Simulation summary

When the reaction As-As + HCl → As-Cl + H-As of one molecule with one As-As bond in non-crystalline As2Se3 (representative 2.5 Å As–As bond, attacked As with 2 Se + 1 As neighbours, leaving As with 2 Se + 1 As at 89° and 101° to the bond) is calculated with r²SCAN+rVV10 (remark: a learned potential made the glass), the zero-point vibrational energy correction for the pre-reactive complex with respect to the separated molecule and glass is 0.03 eV and the ΔZPE of reaction (vs. free molecule + bare glass) is 0.05 eV.